Q: What does r2SCAN+rVV10 give for a C atom (in C8H21HfO4; bonded to 3 H and C; C-C 1.52 Å; one of 3 alike) of reacted Hf(OEt)4 (turned into C8H21HfO4 (with H from the slab, on Ru)) on Ru(0001), with a full layer of H in fcc hollows (coverage 0.63 per nm²) (remark: other products may be lower)?
A: The C–H bond length is 1.09 Å and the height h above the top non-H atom of the adsorbate-free slab is 4.2 Å.